Calculated properties

Compound  Space group  experimental value  Method  Remark  Calculated band gap [eV]
Na$_{3}$Mn$_{4}$Sb$_{4}$  I4mm, no. 107  -  DFT-r2SCAN  -  0.00
CsTlIn2Te4  I422  -  HSEsol  -  2.05
TlCuThTeSe$_{2}$  Cmcm, no. 63  -  DFT-HSE06  -  2.05
Pb$_{2}$PtI$_{6}$  P2$_{1}$/c, no. 14  -  DFT-r2SCAN  -  1.64
Cs2ThUO6  Fm-3m  -  DFT-HSE06  -  3.65
Cs$_{2}$Te$_{3}$  Cmc2$_{1}$, no. 36  -  DFT-HSE06  -  1.17
NaTa$_{2}$BS$_{2}$  R3m, no. 160  -  DFT-r2SCAN  -  0.00
CsAuS  Cmcm, no. 63  -  G0W0 with spin-orbit coupling  -  3.29
Cs2ScAlS4  C2/c  -  DFT-HSE06  -  4.11
Ra$_{3}$Er$_{4}$O$_{9}$  R$\bar{3}$, no. 148  -  DFT-r2SCAN  4f levels left out  3.81
silver(II) oxide  Pm$\bar{3}$n, no. 223  AgO (monoclinic, P21/c): band gap = 0.7 eV  DFT-r2SCAN  -  0.00
OsSbS  P21/c  band gap = 1.2 eV (thermal gap, from data above 700 K, resistivity vs temperature)  DFT-HSE06  -  1.91
PdI2Br2  Pbam  -  DFT-HSE06  -  0.12
HgCoSe2  I-42d  -  DFT-r2SCAN  -  0.85
RePt8Pb  P4/m  -  DFT-PBE  -  0.00
LaTa$_{2}$O$_{6}$  Cmmm, no. 65  -  DFT-r2SCAN  -  0.00